Computed values

the Pd-Pt-Zn compound PdPt₃Zn₄ (space group P4/mmm) was studied in HISS (remark: without LO-TO splitting), where its top zone-centre optical mode equals 216 1/cm. K₂VBr₃F (space group Immm) (in the unit cell of K₂VCl₃F) was studied in r2SCAN, where its maximum atom-resolved spin moment equals 2.349 Bohr magnetons. Within PBEsol, MgAs₂O₆ (space group P-31m) (remark: without LO-TO splitting) is found to have a top zone-centre optical mode of 725 1/cm. tetragonal lead titanate was studied in HSE06 (remark: doubtful: it relaxed to a cell whose proportions differ from the given one's by over 8%), where its calculated electronic band gap equals 3.16 eV. Within PBEsol+D3, HgZn₂SSe₂ (space group P3m1) is found to have a heat of formation of -0.45 eV atom⁻¹. Within r2SCAN, CsCl-type ruthenium monosilicide (space group Pm-3m) (+2.25% [110]/[001] shear strain) is found to have a DOS within ~0.2 eV of EF of 0.098 states/eV per atom, a strain energy Es of 1.669 meV atom⁻¹ and a shear stress component of 1.988 GPa. Within WC, Pb₂Hg₂ZnS₅ (lead mercury zinc sulfide) (space group I-4m2) is found to have a V/N of 27.7 Å3/atom. Within MACE-MPA-0 (machine-learned potential), LaFeIrSi₂ (lanthanum iron iridium silicide) (space group I-4m2) is found to have a V/N of 17.1 Å3/atom.